When HfO2 (polar orthorhombic Pca2₁) doped with B on 6.25% of the cation sublattice and charge-balanced by vacancies on 1.56% of O sites (stress-free, one quasi-random Hf30B2O63 cell, uniform polarization reversal with the polar and spacer layers swapping roles) is calculated with PBEsol (remark: not checked against measurements), the energy of the switched state relative to the initial state, with the dopant sites unchanged is 75.0 meV per formula unit and the switched charge density along c divided by two (P_s) is 41.3 μC cm⁻².
When polar orthorhombic HfO2 (space group Pca2_1) with 3.12% of the cations replaced by Nb and 1.56% of the anions replaced by N (stress-free, one quasi-random Hf31NbO63N cell, uniform polarization reversal with the polar and spacer layers swapping roles) is calculated with LDA (remark: not checked against measurements), the energy of the switched state relative to the initial state, with the dopant sites unchanged is 2.1 meV per formula unit and the switched charge density along c divided by two (P_s) is 57.5 μC cm⁻².
When Pca2₁ HfO2 with La on 6.25% and Ta on 6.25% of the cation sites (stress-free, one quasi-random Hf28La2Ta2O64 cell, uniform polarization reversal with the polar and spacer layers swapping roles) is calculated with r²SCAN+rVV10 (remark: not checked against measurements), the energy of the switched state relative to the initial state, with the dopant sites unchanged is -3.3 meV per formula unit and the switched charge density along c divided by two (P_s) is 52.5 μC cm⁻².
We ran r²SCAN+rVV10 on Pca2₁ Hf0.5Zr0.5O2 with 6.25% Ti on the cation sites ((001) film at +1% biaxial strain, one quasi-random Hf15Zr15Ti2O64 cell, uniform polarization reversal through the tetragonal structure) (remark: not checked against measurements; the tetragonal structure is distorted) and found that its energy of the switched state relative to the initial state, with the dopant sites unchanged is 2.6 meV per formula unit and its switched charge density along c divided by two (P_s) is 48.5 μC cm⁻².